Simulation summary

crystal & system & method & remark & BE(Hf 4f7/2) relative to E$_{vac}$ of the surface prior to adsorption (single-line experimental calibration) [eV] \\
\hline
bare monoclinic HfO2(001) & surface Hf atom (bonded to 6 O, and to F of the adsorbate; 1.0 Å below the adsorbate-free surface's top heavy atom) beside reacted ClF3 (split into ClF (on O) and 2 × F (on Hf)), coverage 0.95 per nm² & r²SCAN ΔSCF on r²SCAN+rVV10 geometries & its lab check passed, but had no case like this; the surface is metastable, as it has a lower form; its calibration, in a metal, may not carry over; other products may be lower; less sure for a transition metal in a compound & 22.09 \\